Calculated properties

We ran rev-vdW-DF2 on Ta(HN(CH3)2)(NH)* → Ta(NH)* + HN(CH3)2* on the N-terminated ε-TaN(10-11) surface (remark: the barrier may be too low, as DFT didn't follow the whole path; the barrier may be far too high, as the path may not begin at the reactant's lowest pose) and found that its Ta-N distance in the transition state (breaking bond) is 2.99 Å, its magnitude of the transition state's imaginary frequency (rigid slab) is 82 cm-1, its net Bader charge on the adsorbate in the transition state is 0.54 e and its zero-point correction to the forward barrier is -0.04 eV.